Computed values

Mg₃Y₂Au₄ (P-3m1, trigonal) by r2SCAN meta-GGA => E_f -0.70 eV per atom
Ti₆NiAg₃Al₂ (I4mm, tetragonal) by MACE-MPA-0 (machine-learned potential) => E_f -0.14 eV per atom